Computed values

Q: What does DFT (r2SCAN) give for rhombohedral B₂NP (R3m)?
A: The calculated smallest direct gap is 1.513 eV.